DFT results

1. alpha-Al2O3, Hf incorporated on the Al sublattice paired with an O-site vacancy, most stable configuration of each charge state: DD-r²SCAN (remark: not checked against measurements) defect relaxation volume for q = 0 7.6 Å³
2. orthorhombic HfO2 (space group Pca21), Ti incorporated on the Hf sublattice paired with a H interstitial defect, most stable configuration of each charge state: HSE06 hybrid DFT (remark: not checked against measurements) relaxation volume for q = -2, E_F at the VBM 3.1 Å³, ΔV_rel (q = -2, E_F = E_C) 0.2 Å³